First-principles data

Within MACE-MPA-0+D3(BJ) (machine-learned potential), In3Ga5Se5S3 (space group P3m1) is found to have a volume of 25.5 Å³ per atom.
rhombohedral S$_{5}$SeZr$_{3}$ (space group No. 146) was studied in rVV10 (remark: without LO-TO splitting), where its highest zone-center phonon equals 305 cm⁻¹.